| compound | symmetry | functional | result |
|---|---|---|---|
| Rh2ZnIn | P4/mmm | DFT-r2SCAN | mean Bader charge (Rh) -0.59 e; mean Bader charge (Zn) 0.46 e; mean Bader charge (In) 0.72 e |
| RaGa2As2O7 | R32 | DFT-r2SCAN | mean Bader charge (Ra) 1.74 e; mean Bader charge (Ga) 1.96 e; mean Bader charge (As) 1.76 e; mean Bader charge (O) -1.31 e |
| PtAuZn | P2/m | DFT-r2SCAN | mean Bader charge (Pt) -0.53 e; mean Bader charge (Au) -0.15 e; mean Bader charge (Zn) 0.68 e |
| Ba2Cu2Al | Immm | DFT-r2SCAN | mean Bader charge (Ba) 1.09 e; mean Bader charge (Cu) -1.24 e; mean Bader charge (Al) 0.30 e |
| TmCoSn | Pnma | DFT-r2SCAN | mean Bader charge (Tm) 1.51 e; mean Bader charge (Co) -0.61 e; mean Bader charge (Sn) -0.90 e |
| La16Mg3Ni4Al | R3m | DFT-r2SCAN | mean Bader charge (La) 0.60 e; mean Bader charge (Mg) -0.32 e; mean Bader charge (Ni) -1.66 e; mean Bader charge (Al) -2.03 e |
| Tl3CrSe3 | P21/m | r2SCAN+rVV10 | mean Bader charge (Tl) 0.46 e; mean Bader charge (Cr) 1.27 e; mean Bader charge (Se) -0.89 e |
| Cu6AlGe | Pmm2 | DFT-r2SCAN | mean Bader charge (Cu) -0.25 e; mean Bader charge (Al) 1.56 e; mean Bader charge (Ge) -0.07 e |
| Sr11Sb10 | I4/mmm | r2SCAN+rVV10 | mean Bader charge (Sr) 1.38 e; mean Bader charge (Sb) -1.51 e |
| LaIrSe3 | Pnma | DFT-r2SCAN | mean Bader charge (La) 1.82 e; mean Bader charge (Ir) 0.22 e; mean Bader charge (Se) -0.68 e |
| YBiPdSe3 | Cmcm | r2SCAN+rVV10 | mean Bader charge (Y) 1.90 e; mean Bader charge (Bi) 0.97 e; mean Bader charge (Pd) -0.21 e; mean Bader charge (Se) -0.89 e |
| Ti2Mn3Ru | P63/mmc | DFT-r2SCAN | mean Bader charge (Ti) 1.29 e; mean Bader charge (Mn) -0.31 e; mean Bader charge (Ru) -1.65 e |
| Zn3Al4 | P6/mmm | DFT-r2SCAN | mean Bader charge (Zn) -0.43 e; mean Bader charge (Al) 0.32 e |
| α-cristobalite silicon dioxide | - | DFT-r2SCAN | mean Bader charge (Si) 3.37 e; mean Bader charge (O) -1.68 e |
| BaSr2F7 | C2/m | DFT-r2SCAN | mean Bader charge (Ba) 1.71 e; mean Bader charge (Sr) 1.74 e; mean Bader charge (F) -0.74 e |
| C40H18F10O8 | P-1 | r2SCAN+rVV10 | mean Bader charge (C) 0.35 e; mean Bader charge (H) 0.10 e; mean Bader charge (O) -1.16 e; mean Bader charge (F) -0.67 e |
| TiCo3H | Pm-3m | DFT-r2SCAN | mean Bader charge (Ti) 1.42 e; mean Bader charge (Co) -0.39 e; mean Bader charge (H) -0.26 e |
| Li2LaYSe4 | P2/m | DFT-r2SCAN | mean Bader charge (Li) 0.91 e; mean Bader charge (La) 1.83 e; mean Bader charge (Y) 1.97 e; mean Bader charge (Se) -1.41 e |
| Eu2Au3Al4Si2 | Cmmm | DFT-r2SCAN | mean Bader charge (Eu) 1.38 e; mean Bader charge (Au) -2.94 e; mean Bader charge (Al) 1.77 e; mean Bader charge (Si) -0.51 e |
| K2AgLaCl6 | P21/c | r2SCAN+rVV10 | mean Bader charge (K) 0.87 e; mean Bader charge (Ag) 0.64 e; mean Bader charge (La) 2.09 e; mean Bader charge (Cl) -0.74 e |
| Y6AsP3S2 | C2/m | DFT-r2SCAN | mean Bader charge (Y) 1.82 e; mean Bader charge (As) -1.88 e; mean Bader charge (P) -1.98 e; mean Bader charge (S) -1.56 e |
| La2Cu4ZnGa3 | P-4m2 | DFT-r2SCAN | mean Bader charge (La) 1.53 e; mean Bader charge (Cu) -0.52 e; mean Bader charge (Zn) -0.10 e; mean Bader charge (Ga) -0.29 e |
| Ca3MgNi2 | C2/m | r2SCAN+rVV10 | mean Bader charge (Ca) 1.02 e; mean Bader charge (Mg) 0.92 e; mean Bader charge (Ni) -1.99 e |
| KPt5Ge2 | Immm | DFT-r2SCAN | mean Bader charge (K) 0.74 e; mean Bader charge (Pt) -0.43 e; mean Bader charge (Ge) 0.71 e |
| manganese selenate (MnSeO4) | Pnma | r2SCAN+U | mean Bader charge (Mn) 1.63 e; mean Bader charge (Se) 3.00 e; mean Bader charge (O) -1.16 e |
| mullite-type Al8O5(BO4)(BO3)3 | - | DFT-r2SCAN | mean Bader charge (Al) 2.59 e; mean Bader charge (B) 2.43 e; mean Bader charge (O) -1.69 e |
| In3PaBr7 | Cm | r2SCAN+rVV10 | mean Bader charge (In) 0.75 e; mean Bader charge (Pa) 2.31 e; mean Bader charge (Br) -0.65 e |
| NbW3Be8 | P3m1 | DFT-r2SCAN | mean Bader charge (Nb) 0.67 e; mean Bader charge (W) -1.54 e; mean Bader charge (Be) 0.49 e |
| nickel monosilicide (NiSi) | C2/m | DFT-r2SCAN | mean Bader charge (Ni) -0.47 e; mean Bader charge (Si) 0.47 e |
| LaCeO2I2 | P4mm | r2SCAN+rVV10 | mean Bader charge (La) 2.05 e; mean Bader charge (Ce) 2.03 e; mean Bader charge (O) -1.34 e; mean Bader charge (I) -0.70 e |
| ScPd5Al | P4/mmm | DFT-r2SCAN | mean Bader charge (Sc) 1.66 e; mean Bader charge (Pd) -0.73 e; mean Bader charge (Al) 1.99 e |
| Ca2EuSbO6 | Pc | DFT-r2SCAN | mean Bader charge (Ca) 1.59 e; mean Bader charge (Eu) 2.09 e; mean Bader charge (Sb) 3.04 e; mean Bader charge (O) -1.38 e |